Simulation summary

compound & case & method & remark & ω_max(Γ) [cm⁻¹] \\
\hline
pyrite-type CdS2 & +3% uniaxial deformation along [111], cell otherwise fixed & DFT-PBEsol & without LO-TO splitting & 481 \\